HSE06 run on interstitial O near the a-SiO₂/a-InGaZnO₄ interface, depth of 3.7 Å in amorphous InGaZnO₄ from interface 1, 1 O neighbor(s) in charge state +2, 2 Ga and 1 In neighbor(s) in charge state -2 (remark: one site in one model; a metastable level; includes a wider rearrangement of the stack; the defect moves or rebonds away from this site; its depth differs with its charge; this method missed its lab check) finished: thermodynamic transition level ε(+1/0) relative to the valence band maximum of amorphous InGaZnO₄ = 1.19 eV, (+1/0) charge transition level below the CBM of amorphous InGaZnO₄ = 1.44 eV, thermodynamic transition level ε(+1/0) relative to the valence band maximum of amorphous SiO₂ = 1.56 eV, (+1/0) charge transition level below the CBM of amorphous SiO₂ = 5.91 eV
PBEsol at r2SCAN's lattice run on cubic InP (F-43m, cubic), nearest-neighbor P_In–Hᵢ pair, charge +1, C3v symmetry, local vibrational mode: the 3rd highest of 9 found about its light atoms, 2-fold degenerate (remark: further local modes may be missing) finished: harmonic wavenumber for a supercell of 64 lattice sites with single-k-point sampling = 373 cm-1
r2SCAN+rVV10 run on short-circuited ZrB₂/wz-Ga₀.₆₇Sc₀.₃₃N/ZrB₂ heterostructure (B-terminated electrodes, all layers (0001)-oriented), 8 cation planes thick, ordered alloy with zigzag chains of the rarer cation, AlB2-type ZrB2 strained to fit the film, abrupt single-domain model, at the interface that the polarization points toward (remark: not checked against measurements) finished: Ga(film)–B(electrode) contacts per unit interface area = 7.0 per nm², minimum distance between Ga in the film and B in the electrode = 2.23 Å, mean interfacial bond length between film Ga and electrode B = 2.23 Å, Sc(film)–B(electrode) contacts per unit interface area = 7.0 per nm², minimum distance between Sc in the film and B in the electrode = 2.44 Å, mean interfacial bond length between film Sc and electrode B = 2.73 Å
r2SCAN+rVV10//rev-vdW-DF2 run on HCOOH* → HCO* + OH* on molybdenum(110) with a preadsorbed acac layer of 2.3 acac per nm², 1.75 nm² cell, acac: acetylacetonate (remark: the same calculation in rev-vdW-DF2 missed its lab check on clean surfaces' barriers; the layer has a lower arrangement that the search missed) finished: intrinsic activation energy of the surface step, from the adsorbed reactant = 0.65 eV
HSE06 run on rutile SnO₂, nearest-neighbor In_Sn–In_Sn pair, charge +1, spin 3/2, about C1 symmetry, nucleus: O with 1 Sn at 2.13 Å and 2 In at 2.22 to 2.29 Å, with the most spin (remark: a lower, rearranged state exists; a state with opposed spins is lower; the ground state is unsure) finished: ¹⁷O isotropic hyperfine coupling constant = -16.7 MHz, axial component of the ¹⁷O hyperfine tensor, (A∥ − A_iso)/2 = -44.2 MHz, eQV_zz/h at the ¹⁷O nucleus = -14.1 MHz, quadrupolar asymmetry parameter η_Q = 0.20, spin-up minus spin-down electron count in the atom's Voronoi cell = 0.925 electrons, l = 0 projected spin population in the atom's PAW sphere = 0.013 electrons
r2SCAN on HSE06 geometries run on monoclinic Ga₂O₃, nearest-neighbor Li_Ga–V_O pair, charge +2, spin 1, on the Ga site with 4 O at a mean 1.84 Å and the O site with 3 Ga at a mean 1.91 Å, about Cs symmetry, nucleus: Ga with 6 O at 1.92 to 2.06 Å, 2.02 Å from the atom with the most spin, mean of 2 alike (remark: the sign means little, as η is near 1) finished: ⁶⁹Ga quadrupole coupling constant = 10.7 MHz
HISS + one-dimensional multiphonon theory with HSE06 coupling run on monoclinic ZrO₂, Cᵢ center, total spin moment of 1 μB in the -3 charge state and 0 μB in the -4 charge state, with a metastable structure in the -4 charge state (remark: one charge is never the lowest (negative U); the same atoms are lower as another defect; the repulsion is overstated; such values missed their lab check badly, and real capture can be far faster) finished: direct multiphonon electron capture cross-section at room temperature, charge state -3 = 1.6e-19 cm²
HSE06 on r2SCAN geometries run on ZnO (P63mc), wurtzite structure, in compression along [10-10], other stresses relaxed (remark: not checked against measurements) finished: ideal strength in compression (estimated at the strain where the r2SCAN stress peaks) = 12.7 GPa
DD-PBE0 on r2SCAN geometries run on tungsten interstitial in amorphous hydrogenated silicon, 10 at.% hydrogen, electron chemical potential at midgap (remark: not checked against measurements; a learned potential made the glass; no lower charge was tried) finished: ground-state charge state = 0.00 e
r²SCAN run on amorphous indium gallium zinc oxide with an atomic ratio of In:Ga:Zn = 1:3:6, O atom (bonded to 1 Ga and 2 Zn at 1.85 to 1.96 Å), undefected host, quenched structure no. 7 (remark: such values missed their lab check; a learned potential made the glass) finished: ¹⁷O C_Q = 5.44 MHz, η_Q = 0.22
DD-r2SCAN run on 4H-SiC, nearest-neighbor Sc_Si–V_Si pair, kk configuration on Si sites, total magnetic moment 1 μ_B for q = 0 and 2 μ_B for q = -1 (remark: the same atoms are lower as another defect; the spin is unsure; may be a broken-symmetry spin state; such values missed their lab check) finished: energy released on relaxing charge state 0 from the equilibrium geometry of charge state -1 to its own = 0.51 eV, mean number of phonons emitted (Huang–Rhys factor) on relaxing in charge state 0 from the charge -1 geometry = 7.5, effective phonon energy at charge 0, 0/-1 configuration coordinate = 62 meV, energy released on relaxing charge state -1 from the equilibrium geometry of charge state 0 to its own = 0.42 eV, mean number of phonons emitted (Huang–Rhys factor) on relaxing in charge state -1 from the charge 0 geometry = 7.0, effective phonon energy at charge -1, 0/-1 configuration coordinate = 53 meV
rev-vdW-DF2 run on 2×1 reconstruction of Si(100) with one H at each end of every dimer, ordered monolayer of the alkene C9H10 (Si-H* + R-CH=CH2 → Si-CH2CH2R*, R = benzyl), coverage 3.38 molecules nm⁻², 2 per surface cell (remark: this kind of calculation missed its lab check; such changes were mostly too negative) finished: coating-induced vacuum level shift without band bending = -0.55 eV
B3LYP-D4/C-PCM run on H₂O₂/HCl oxidation of the Si-Si bond in SiH(OSiH₃)(SiH₃)-SiH₃, a cluster model of the native oxide on silicon, in water, one-step oxidation mechanism, with 3 additional explicit waters, etchant as a preformed complex at 1 M (remark: this method missed its lab check) finished: Gibbs free energy increase at 25 °C between the two points that define the ωB97M-V barrier = 110.9 kJ/mol
PBEsol run on InGaZnO₄ (amorphous, surface OH: 6.9 nm⁻²), band of the Ga-O stretch of OH bonded to Ga (the higher in wavenumber of 2 such; one mode per cell) at the reacting site before the step O-H* + TiCl4 → O-TiCl3* + HCl, cell covering 1.2 square nanometres (remark: one small patch, and a learned potential made the glass) finished: average bond length for the stretching mode = 1.785 Å
r2SCAN ΔSCF on r2SCAN+rVV10 geometries run on clean, distorted cubic TaN(100) surface, C atom (in C2H6N; bonded to 3 H and N; one of 2 alike) of reacted Sn(NMe2)4 (split into C6H18N3Sn (on Ta) and C2H6N (on Ta)), coverage 0.65 × 10¹⁴ cm⁻² (remark: its lab check passed, but had no case like this; the thin slab distorts; the surface is metastable, as it has a lower form; the slab is probably too thin, so it may be 0.4 eV off; other products may be lower) finished: C 1s BE (vs. E_F, one-point calibration to experiment) = 286.00 eV
HSE06 run on inverse spinel Zn₂SnO₄ (P4₁22, tetragonal), K atom occupying a Zn lattice site, substitutional on Wyckoff letter c (multiplicity 4), oxygen coordination number 4, mean neighbour distance 1.99 Å finished: shortest K–O bond length, q = +1 = 2.30 Å, displacement of K from the lattice site in charge state +1 = 0.11 Å, shortest K–O bond length, q = 0 = 2.27 Å, displacement of K from the lattice site in charge state 0 = 0.15 Å, shortest K–O bond length, q = -1 = 2.30 Å, displacement of K from the lattice site in charge state -1 = 0.04 Å